orthorhombic MgZn5Al (Pnma); DFT (r2SCAN); resistivity times mean free path along worst axis 20.0 ×10⁻¹⁶ Ω m²
orthorhombic CaMgInSn (Pmmm); DFT (r2SCAN); resistivity times mean free path along worst axis 15.1 ×10⁻¹⁶ Ω m²
hexagonal NdNiAl (P-62m); DFT (r2SCAN); resistivity times mean free path along worst axis 27.2 ×10⁻¹⁶ Ω m²
Sr5In (Cmmm); DFT (r2SCAN); resistivity times mean free path along worst axis 78.0 ×10⁻¹⁶ Ω m²
monoclinic CoPdAs6 (C2/m); DFT (r2SCAN); resistivity times mean free path along worst axis 33.9 ×10⁻¹⁶ Ω m²; spin polarisation of current 22 %
tetragonal Mg3Pd12Sn (P4/mmm); DFT (r2SCAN); resistivity times mean free path along worst axis 20.2 ×10⁻¹⁶ Ω m²
tetragonal Ba2Ag4In3Sn (P-4m2); DFT (r2SCAN); resistivity times mean free path along worst axis 87.7 ×10⁻¹⁶ Ω m²
monoclinic PdPt2Te4 (C2/m); DFT (r2SCAN); resistivity times mean free path along worst axis 28.5 ×10⁻¹⁶ Ω m²